Calculated properties

Q: What does r2SCAN + Landauer transport give for the hcp Ru(0001) / 4 atomic planes of fcc Rh(111) / hcp Ru(0001) junction (listed bottom to top, strain ≤ 0.4%, close-packed rows parallel) (remark: this method missed its lab check on sharp joins of pure metals; an idealized interface)?
A: The specific resistance is 0.289 fΩ m², the mean electron reflectance is 32.7 % and the Landauer conductance per unit area is 1.133 ×10¹⁵ S/m².

Q: What does LAK + Landauer transport give for the interface between fcc Cu(111) and CsCl-type OsAl(110) (from bottom to top, interface supercell of 12:5 surface cells, strain no more than 1.7%, close-packed rows 5° off those of the crystal before) (remark: the same calculation in r2SCAN missed its lab check on sharp joins of pure metals; an idealized interface)?
A: The specific resistance is 1.12 fΩ m², the mean reflection coefficient for electrons arriving from the bottom Cu layer is 54.0 %, the mean interface reflection probability for electrons from the upper OsAl is 61.0 % and the Landauer conductance per unit area is 0.5129 ×10¹⁵ S/m².

Q: What does LAK + Landauer transport give for the Ir/C/Ir sandwich with fcc (001) leads and an C coverage of 6.8 atoms/nm² (bottom layer named first, in-plane close-packed directions parallel) (remark: the same calculation in r2SCAN missed its lab check on sharp joins of pure metals; an idealized interface)?
A: The specific resistance is 0.271 fΩ m², the mean electron reflectance is 35.0 % and the Landauer conductance per unit area is 1.289 ×10¹⁵ S/m².

Q: What does r2SCAN + Landauer transport give for the MnP-type NiSi(010) / 7 atomic planes of N-terminated rock-salt TiN(111) / bcc W(110) junction (bottom-to-top order, commensurate at 4:15:16 surface unit cells, ≤4.1% strain, close-packed directions aligned) (remark: this method missed its lab check on sharp joins of pure metals; an idealized interface; may not be converged; a lower structure may exist)?
A: The specific resistance is 7.32 fΩ m², the average reflected fraction of electrons incident from the lower NiSi crystal is 80.1 %, the mean electron reflectance for downward incidence from the upper W is 85.9 % and the Landauer conductance per unit area is 0.1135 ×10¹⁵ S/m².

Task: estimate the PBEsol + Landauer transport result for the C49 ZrSi$_{2}$(001)/F/C49 ZrSi$_{2}$(001) junction with 7.3 F atoms/nm² (bottom layer named first, in-plane close-packed directions parallel) (remark: the same calculation in r2SCAN missed its lab check on sharp joins of pure metals; an idealized interface; may not be converged; a lower structure may exist).
Answer: specific resistance 8.62 fΩ m², mean electron reflectance 76.7 % and Landauer conductance per unit area 0.08893 ×10¹⁵ S/m²

Q: What does r2SCAN + Landauer transport give for the 19° (5 2 $\bar{7}$ $\bar{1}$6)/(1 5 $\bar{6}$ $\bar{1}$7) asymmetric GB in hcp Ru (remark: this method missed its lab check; may not be converged)?
A: The specific resistance is 0.516 fΩ m², the mean probability of electron backscattering into the (5 2 $\bar{7}$ $\bar{1}$6) grain for incidence from that grain is 47.4 %, the mean probability of electron backscattering into the (1 5 $\bar{6}$ $\bar{1}$7) grain for incidence from that grain is 47.8 % and the Landauer conductance per unit area is 0.9228 ×10¹⁵ S/m².

Task: estimate the PBEsol + Landauer transport result for the fcc Ag Σ13(431)/[$\bar{1}$11] STGB (remark: the same calculation in r2SCAN missed its lab check).
Answer: specific resistance 0.145 fΩ m², mean electron reflectance 11.4 % and Landauer conductance per unit area 0.7889 ×10¹⁵ S/m²

Task: estimate the r2SCAN + Landauer transport result for the MnP-type NiSi(010) / about 10 Å of melt-quenched TaN / MnP-type NiSi(010) junction (mean value from 3 small supercells, layers from the bottom up, close-packed rows in parallel) (remark: this method missed its lab check on sharp joins of pure metals; a learned potential made the glass).
Answer: specific resistance 5.52 fΩ m²

Q: What does PBEsol + SOC + Landauer transport give for the Si-terminated fluorite NiSi2(111) / C11b WSi2(110) junction (lowest layer listed first, 4 and 3 surface cells matched, strain within 1.6%, close-packed rows parallel) (remark: the same calculation in r2SCAN missed its lab check on sharp joins of pure metals; an idealized interface; sensitive to the cell, as the crystal has few channels)?
A: The specific resistance is 6.03 fΩ m², the average reflected fraction of electrons incident from the lower NiSi$_{2}$ crystal is 83.9 %, the mean interface reflection probability for electrons from the upper WSi$_{2}$ is 29.9 % and the Landauer conductance per unit area is 0.09427 ×10¹⁵ S/m².

Task: estimate the r2SCAN + Landauer transport result for the bcc Mo(110)/Cl (3.6 atoms/nm²)/bcc Mo(110) interface (bottom layer named first, in-plane close-packed directions parallel) (remark: this method missed its lab check on sharp joins of pure metals; an idealized interface).
Answer: specific resistance 0.645 fΩ m², mean electron reflectance 42.7 % and Landauer conductance per unit area 0.6629 ×10¹⁵ S/m²

Q: What does r2SCAN + Landauer transport give for the C11b WSi2(110) / 4 atomic planes of hcp Ru(0001) / C11b WSi2(110) junction (bottom-to-top order, commensurate at 1:3:1 surface unit cells, ≤2.5% strain, close-packed directions aligned) (remark: this method missed its lab check on sharp joins of pure metals; an idealized interface; sensitive to the cell, as the crystal has few channels; a lower structure may exist)?
A: The specific resistance is 11.7 fΩ m², the mean electron reflectance is 60.4 % and the Landauer conductance per unit area is 0.05182 ×10¹⁵ S/m².

Task: estimate the LAK + Landauer transport result for the fcc iridium (111) junction with a 4-atomic-plane rock-salt TiC(001) liner (lowest layer named first, shared in-plane supercell holding 16:11:16 surface cells, peak strain 1.3%, angle between close-packed rows across the lower interface 4°, across the upper 4°, metal on the two sides in twinned orientations) (remark: the same calculation in r2SCAN missed its lab check on sharp joins of pure metals; an idealized interface; a lower structure may exist).
Answer: specific resistance 2.87 fΩ m², mean electron reflectance 84.2 % and Landauer conductance per unit area 0.2930 ×10¹⁵ S/m²

Task: estimate the PBEsol + Landauer transport result for the bcc Mo(110) / 4 atomic planes of hcp Ti(0001) / fcc Cu(111) junction (layers given from bottom to top, coincidence supercell of 10:9:12 surface cells, strain ≤ 1.9%, close-packed directions rotated by 0° then 29° from one crystal to the next) (remark: the same calculation in r2SCAN missed its lab check on sharp joins of pure metals; an idealized interface).
Answer: specific resistance 4.38 fΩ m², mean reflection coefficient for electrons arriving from the bottom Mo layer 84.4 %, mean electron reflectance for downward incidence from the upper Cu 82.8 % and Landauer conductance per unit area 0.1911 ×10¹⁵ S/m²

Q: What does LAK + Landauer transport give for the (10$\bar{1}$2)[1$\bar{2}$10] symmetric tilt GB in hcp Hf (remark: the same calculation in r2SCAN missed its lab check)?
A: The specific resistance is 1.05 fΩ m², the mean electron reflectance is 35.9 % and the Landauer conductance per unit area is 0.3432 ×10¹⁵ S/m².

Task: estimate the r2SCAN + Landauer transport result for the Σ65 (810)[001] symmetric tilt grain boundary in fcc Al (remark: this method missed its lab check).
Answer: specific resistance 0.248 fΩ m², mean electron reflectance 26.6 % and Landauer conductance per unit area 1.069 ×10¹⁵ S/m²

Task: estimate the PBEsol + Landauer transport result for the Σ5 (001) twist grain boundary in fcc Rh (remark: the same calculation in r2SCAN missed its lab check).
Answer: specific resistance 0.420 fΩ m², mean electron reflectance 49.8 % and Landauer conductance per unit area 1.185 ×10¹⁵ S/m²